Simulation summary

When a C atom occupying a Si lattice site (site 6 of 8) in Sn$_3$GeSi$_8$ (#156) (1 out of 24) is calculated with LDA, the calculated energy gap between occupied and unoccupied states is 0.000 eV.
When a neutral vacancy on the Ni sublattice (site 2 of 3) in Ni$_3$Au$_3$InSn$_5$ (#156) (36-atom cell, μ$_i$ = μ$_i$(pure element)) is calculated with PBEsol, the defect formation energy is 0.71 eV.
We ran HSE12 on wurtzite-derived Mg$_2$SbN$_3$ (100) (#36) (film 15.4 angstroms in thickness) and found that its valence band maximum below the vacuum level is 5.81 eV.
When a (010) film of TiMo3 (about 9 Å thick ({110} on the underlying cubic axes), with Ta for the outermost Ti) is calculated with HSE06, the average DOS within approximately ±0.2 eV of the Fermi level is 0.573 states/eV per atom.
We ran HSE06 on a neutral vacancy on the S sublattice in PtS$_2$ (#227) (periodic cell with 24 atoms) and found that its avg. 1NN radial relaxation around the defect (+ outward, − inward) is -0.023 Å and its displacement d$_{max}$ of the most displaced host atom is 0.068 Å.
We ran optB88-vdW on a neutral Ag-on-Zn antisite (next to 12 Zn) in HfAgZn$_{14}$ (#38) (periodic cell with 32 atoms) and found that its average DOS within approximately ±0.4 eV of the Fermi level is 0.290 states/eV per atom.
When a Sb atom occupying a Mo lattice site in ordered W$_{0.5}$Mo$_{0.5}$STe (#11) (1 out of 4) is calculated with r2SCAN+D3(BJ), the average DOS within approximately ±0.4 eV of the Fermi level is 0.342 states/eV per atom.
When a Cd atom occupying an In lattice site in SrAu$_2$In (#166) (1 out of 8) is calculated with PBEsol, the average DOS within approximately ±0.4 eV of the Fermi level is 0.453 states/eV per atom.
When Ti$_4$Nb$_3$WCu$_4$ (#107) is calculated with PET-OMat-S (machine-learned potential), the V/N is 15.5 A^3/atom.
When WTi$_2$VC$_4$ (11$\bar{2}$0) (#160) (film 4.5 angstroms in thickness) is calculated with SOGGA (remark: doubtful: it includes the strain energy of another functional's geometry), the surface formation energy is 3.71 J/m².
When MoBiF$_6$ (10$\bar{1}$0) (#148) (film 4.9 angstroms in thickness) is calculated with HISS, the calculated VBM–CBM gap is 4.10 eV.
We ran HSE06 on the (001) surface of CsClF2 (Pnnm) (9.7 Å film) and found that its calculated minimum direct band gap is 5.820 eV.
When a N atom occupying an O lattice site (site 4 of 8) in ordered Hf$_{0.5}$Ti$_{0.5}$GeO$_4$ (#8) (1 out of 24) is calculated with PBEsol, the net spin magnetisation per cell is 1 μB and the largest on-site spin moment is 0.628 μB.
When RuIrO4 (I41md) is calculated with HSE06, the average DOS within approximately ±0.4 eV of the Fermi level is 0.324 states/eV per atom.
When W$_2$IrPt (#123) is calculated with PBEsol, the stiffness matrix element C13 is 230.5 GPa, the stiffness matrix element C33 is 565.1 GPa, the stiffness matrix element C44 is 223.5 GPa, the polycrystalline Poisson's ratio ν (Hill average) is 0.268, the longitudinal sound velocity v$_l$ (polycrystalline) is 5.321 km s⁻¹ and the polycrystalline shear wave velocity is 2.996 km s⁻¹.
When Sc4Bi2O (I4/mmm) is calculated with PBEsol, the incompressibility is 88 GPa.